formula & space group & system & theory & result \\
\hline
TiMo3N4 & R-3m & in the Zr3TiN4 lattice & DFT (PBEsol) & DOS near EF (about ±0.2 eV) 0.751 states/eV per atom \\
Fe2LiNaP2 & P4mm & (001) biaxial strain, ε = +0.5% & DFT (PBEsol) & DOS near EF (about ±0.2 eV) 0.441 states/eV per atom; energy difference ΔE with respect to the unstrained lattice 0.389 meV atom⁻¹; avg. in-plane stress (+ = tension) 0.887 GPa \\
VTaSe5 & I4mm & at 3 GPa & DFT-LDA & DOS near EF (about ±0.2 eV) 0.606 states/eV per atom \\
SnZrSe3Te & - & two-dimensional crystal, -1.5% equibiaxial in-plane strain & r2SCAN+rVV10+SOC & DOS near EF (about ±0.2 eV) 0.155 states/eV per atom; energy difference ΔE with respect to the unstrained lattice 4.800 meV atom⁻¹; mean in-plane 2D stress (positive = tensile) -1.225 N/m \\